Computed values

Ca2MgCu3Sn4 in C222, Hf substituting for Ca, 1 in 6 by PET-OMAD-S (machine-learned potential) → ΔE_sub 1.84 eV
Sn3Te4Zn in P4/mmm by DFT (r2SCAN) → lattice constant a 4.420 angstrom, unit cell dimension c 12.35 angstrom, ρ 6.416 g/cm3, mean distance to the closest neighbouring atom 2.999 angstrom, average distance from Zn to its 6 nearest neighbors 3.055 angstrom
Ge3LaPt in I4mm, (1 0 0)-oriented surface, thickness t = 6.7 Å by DFT-PBEsol → surface energy 0.94 J m-2
As2BaCaCd in Cmc2_1 by TASK → CBM effective mass 0.36 m₀